We ran LDA on Ag3In2Sn (P4/mmm, tetragonal) (ε_[100] = +0.75%, uniaxial) and found that its density of states within about 0.2 eV of the Fermi level is 0.368 states/eV per atom, its energy relative to the unstrained cell is 0.141 meV/atom and its uniaxial stress, positive in tension is 0.316 GPa.